Simulation summary

HSE06 on r2SCAN geometries gives a Ga atom (neighbours O at 1.84, 1.86 and 1.89 Å; H at 1.53 Å; nearest metal Zn at 2.85 Å; 1.53 Å from the defect) at an O vacancy holding one H (charge -1; as H on metal; the missing O was bonded to 2 In and 1 Ga; nearest metals In at 1.6 Å, In at 2.0 Å, In at 2.9 Å, In at 3.5 Å and Ga at 3.5 Å) in low-density non-crystalline InGaZnO₄ (mass density 5.24 g/cm³) (remark: such values missed their lab check; a learned potential made the glass; metals trap two of the electrons, and in HSE06 such forms are almost never as stable as charge +1) a NQCC C_Q for Ga-71 of -27.5 MHz and an electric-field-gradient (EFG) asymmetry η of 0.10.